DFT results

We ran RPBE on Sb₈Te₃ (R-3m, No. 166) (remark: on (0001)) and found that its electrochemical double layer capacitance per unit area at the RPBE level is 11.3 μF/cm² and its potential of zero charge (RPBE) is -0.58 V. When Pd₆Ag₅Sn (P2/m, No. 10) is calculated with RPBE (remark: on (001)), the electrochemical double layer capacitance per unit area at the RPBE level is 16.1 μF/cm² and the potential of zero charge (RPBE) is -0.26 V. We ran RPBE on Ge₅SbTe₇ (Cm, No. 8) (remark: on (001)) and found that its electrochemical double layer capacitance per unit area at the RPBE level is 13.8 μF/cm² and its potential of zero charge (RPBE) is -0.01 V. We ran RPBE on Pd4Ge (P-1) (remark: on (1−11)) and found that its electrochemical double layer capacitance per unit area at the RPBE level is 15.6 μF/cm² and its potential of zero charge (RPBE) is 0.06 V.